{"compound": "bare, unpassivated NiSi(010) (space group No. 62, Pnma setting, b shortest)", "system": "Cl atom (in Cl2Ge; bonded to Ge) of reacted GeCl4 (split into Cl3Ge (on Ni and Si) and Cl (on Si)), 0.89 nm⁻² coverage", "method": "r²SCAN on r²SCAN+rVV10 geometries", "remark": "the thin slab distorts; the surface is metastable, as it has a lower form; other products may be lower", "Bader charge on Cl in the ground state [e]": -0.51}
{"compound": "(101) face of alpha-cristobalite SiO2 with 2.4 O-bound trimethylsilyl groups and 2.4 OH groups per square nanometre", "system": "Cl atom (bonded to Zr; accepting an H bond from O; one of 4 alike) of intact adsorbed ZrCl4, 0.61 nm⁻² coverage", "method": "r²SCAN on r²SCAN+rVV10 geometries", "remark": "one of several forms of this termination", "Bader charge on Cl in the ground state [e]": -0.65, "q_Bader(Cl) with the core hole (hole charge included) [e]": 0.05, "Bader electron gain ΔN of the adsorbate in response to core ionization (overestimates the transferred charge)": 0.13, "difference between the highest and lowest initial-state Cl 2p3/2 shifts of like atoms [eV]": 0.37}
{"compound": "p(2×1)-O/Mo(110) (0.5 ML, threefold hollow)", "system": "Cl atom (bonded to 3 Mo of the surface) of reacted AlCl3 (split into AlCl2 (on O) and Cl (on Mo)), 0.89 nm⁻² coverage", "method": "r²SCAN on r²SCAN+rVV10 geometries", "remark": "other products may be lower", "Bader charge on Cl in the ground state [e]": -0.53, "q_Bader(Cl) with the core hole (hole charge included) [e]": -0.03, "Bader electron gain ΔN of the adsorbate in response to core ionization (overestimates the transferred charge)": 0.51}
{"compound": "clean α-Al2O3(0001) surface", "system": "Cl atom (bonded to Si, and to Al of the surface) of intact adsorbed SiCl4, 0.73 nm⁻² coverage", "method": "r²SCAN on r²SCAN+rVV10 geometries", "remark": "at best metastable, as a reacted form is lower", "Bader charge on Cl in the ground state [e]": -0.75, "q_Bader(Cl) with the core hole (hole charge included) [e]": -0.02, "Bader electron gain ΔN of the adsorbate in response to core ionization (overestimates the transferred charge)": 0.10}
{"compound": "bare Ru(0001) surface", "system": "Cl atom (in Cl4Mo; bonded to Mo, and to Ru of the surface; one of 2 alike) of the adsorbed product of the step MoCl5 → MoCl4* + Cl*, 0.99 nm⁻² coverage", "method": "r²SCAN on r²SCAN+rVV10 geometries", "remark": "the product may have lower forms", "Bader charge on Cl in the ground state [e]": -0.56, "q_Bader(Cl) with the core hole (hole charge included) [e]": -0.02, "Bader electron gain ΔN of the adsorbate in response to core ionization (overestimates the transferred charge)": 0.66}